First-principles data

crystal  space group  functional  theoretical widest DOS gap near the Fermi level E_F [eV]  theoretical E_LUMO − E_HOMO [eV]
α-SrSiO3  C2/c  HSE  6.421  6.421